{"compound": "gas-phase reaction WBr2 → WBr + Br", "method": "PBE0-D3(BJ)", "remark": "a ground state's spin is unsure", "r(W-Br), leaving ligand, reactant geometry [angstrom]": 2.399, "total WMBO to the leaving ligand": 0.98, "relaxed force constant of the cleaved bond, before cleavage [N/m]": 227, "total Bader charge of the departing ligand in the reactant complex [e]": -0.53, "electronic bond dissociation energy without fragment relaxation [kJ mol⁻¹]": 383}